According to r2SCAN, Y11Ni4In9 (Cmmm) has a formation energy from the elements of -0.61 eV atom⁻¹.